DFT results

We ran r²SCAN+rVV10 on RuO4 adsorbed on amorphous Al2O3 with 7.2 OH per nm² (coverage 0.90 per nm², intact) (remark: one small patch, and a learned potential made the glass; the surface is metastable, as it has a lower form) and found that its E$_{def}$(surface) is 0.09 eV, its adsorbate deformation energy is 0.17 eV, its interaction energy of the deformed adsorbate and surface is -1.17 eV, its E$_{c}$^nl contribution to E$_{ads}$ is -0.36 eV, its change in vibrational zero-point energy (ZPE) due to adsorption is 0.02 eV and its maximum harmonic frequency of the adsorbate is 970 1/cm.